Computed values

Q: What does DFT (PBEsol) give for Al1 B1 Ti3 (Pm$\bar{3}$m, No. 221)?
A: The lowest optical phonon at the zone centre (negative if imaginary) is 200.1 cm⁻¹.

Task: estimate the DFT (PBEsol) result for ordered Mg$_{0.5}$Cd$_{0.5}$S$_{0.5}$Se$_{0.5}$ (Pmm2, No. 25) (under 0.5 GPa pressure).
Answer: lowest optical phonon at the zone centre (negative if imaginary) 61.16 cm⁻¹, mean lattice thermal conductivity at 300 K 7.753 W/(m K) and mean lattice thermal conductivity at 300 K with a single isotope of each element 7.992 W/(m K)

Task: estimate the rVV10 result for AuAlSe2 (P-4m2).
Answer: lowest optical phonon at the zone centre (negative if imaginary) -96.20 cm⁻¹

Q: What does HSE06+D3(BJ) give for F5 N2 P1 (P1, No. 1) (under 1.5 GPa pressure)?
A: The lowest optical phonon at the zone centre (negative if imaginary) is 39.76 cm⁻¹.

Task: estimate the DFT (PBEsol) result for Bi1 Li1 O1 Sr2 (P4/mmm, No. 123).
Answer: lowest optical phonon at the zone centre (negative if imaginary) -168.4 cm⁻¹

Q: What does DFT (r2SCAN) give for Na3 S2 Se2 Ta1 (Fmm2, No. 42)?
A: The lowest optical phonon at the zone centre (negative if imaginary) is 44.23 cm⁻¹, the mean electronic relative permittivity is 4.657 and the long-wavelength refractive index (mean over directions) is 2.158.

Task: estimate the DFT (r2SCAN) result for Cd4 S5 Te2 Zn3 (R3m, No. 160) (+1% (0001) biaxial strain, out-of-plane dimension fixed).
Answer: lowest optical phonon at the zone centre (negative if imaginary) 18.96 cm⁻¹

Task: estimate the PET-OMat-S (machine-learned potential) result for As4 In6 P1 Sb1 (P3m1, No. 156).
Answer: lowest optical phonon at the zone centre (negative if imaginary) 22.74 cm⁻¹

Q: What does DFT (PBEsol) give for ordered K$_{0.5}$Rb$_{0.5}$AgO$_2$ (Amm2, No. 38) (under 2.5 GPa pressure)?
A: The lowest optical phonon at the zone centre (negative if imaginary) is 52.86 cm⁻¹, the mean electronic relative permittivity is 4.316 and the long-wavelength refractive index (mean over directions) is 2.078.

Q: What does HSE06+D3(BJ) give for 2H-niobium disulfide (P6$_3$/mmc, No. 194) (shear strain of +2.25% between the [1$\bar{1}$00] and [0001] directions)?
A: The lowest optical phonon at the zone centre (negative if imaginary) is 43.57 cm⁻¹.

Q: What does DFT (r2SCAN) give for Al1 Co4 Nb1 (F$\bar{4}$3m, No. 216) ([001] axis strained uniaxially by -1.5%)?
A: The lowest optical phonon at the zone centre (negative if imaginary) is 22.58 cm⁻¹.

Q: What does DFT (r2SCAN) give for Au3 Nb2 (Immm, No. 71)?
A: The lowest optical phonon at the zone centre (negative if imaginary) is 61.68 cm⁻¹.

Task: estimate the hybrid DFT (HSE06) result for La2CoSn (R3m) (+1.6% biaxial strain in the (11-20) plane).
Answer: lowest optical phonon at the zone centre (negative if imaginary) 98.52 cm⁻¹

Task: estimate the vdW-DF result for Br1 F1 Sn1 (C2/m, No. 12) (under 8 GPa pressure).
Answer: lowest optical phonon at the zone centre (negative if imaginary) 61.67 cm⁻¹

Q: What does N12 give for NaYRuH6 (F-43m)?
A: The lowest optical phonon at the zone centre (negative if imaginary) is 174.4 cm⁻¹, the mean electronic relative permittivity is 5.424, the long-wavelength refractive index (mean over directions) is 2.329 and the birefringence (extraordinary less ordinary index) is 0.000.

Task: estimate the hybrid DFT (HSE06) result for Cu1 Rh2 W1 (I4/mmm, No. 139).
Answer: lowest optical phonon at the zone centre (negative if imaginary) 133.9 cm⁻¹

Task: estimate the DFT (r2SCAN) result for Al1 N3 Sc2 (Pmmn, No. 59).
Answer: lowest optical phonon at the zone centre (negative if imaginary) -84.88 cm⁻¹

Q: What does CHGNet 0.3.0 (machine-learned potential) give for CuSnF6 (P-1) (-4.5% uniaxial strain along [010], other dimensions held)?
A: The lowest optical phonon at the zone centre (negative if imaginary) is 78.38 cm⁻¹.

Q: What does HSE12s give for Cd1 La3 O1 (Pm$\bar{3}$m, No. 221) (+2% [110] uniaxial strain, lateral dimensions fixed)?
A: The lowest optical phonon at the zone centre (negative if imaginary) is 73.46 cm⁻¹.

Task: estimate the PBEsol+U result for Cu1 S2 Y1 (R$\bar{3}$m, No. 166).
Answer: lowest optical phonon at the zone centre (negative if imaginary) 65.93 cm⁻¹, mean electronic relative permittivity 5.486, long-wavelength refractive index (mean over directions) 2.342 and birefringence (extraordinary less ordinary index) 0.122

Task: estimate the optB88-vdW result for AlAsSiSe (P3m1) (-1% uniaxial strain along [11-20]).
Answer: lowest optical phonon at the zone centre (negative if imaginary) 67.32 cm⁻¹

Q: What does DFT (r2SCAN) give for ordered PbSi$_{0.25}$Ge$_{0.75}$ (P3m1, No. 156) (-2.25% (10$\bar{1}$0) biaxial strain, out-of-plane dimension fixed)?
A: The lowest optical phonon at the zone centre (negative if imaginary) is 21.27 cm⁻¹.

Task: estimate the DFT (r2SCAN) result for SiGe7 (R3) (remark: metallic, and in good metals electrons carry most of the heat; the lattice part leaves out scattering by electrons, so may be too high).
Answer: lowest optical phonon at the zone centre (negative if imaginary) 92.82 cm⁻¹, mean lattice thermal conductivity at 300 K 12.88 W/(m K), lattice thermal conductivity along the c axis at 300 K 12.91 W/(m K) and mean lattice thermal conductivity at 300 K with a single isotope of each element 13.71 W/(m K)

Q: What does hybrid DFT (HSE06) give for Al2 Mo1 Ni3 (P4/mmm, No. 123)?
A: The lowest optical phonon at the zone centre (negative if imaginary) is 129.4 cm⁻¹.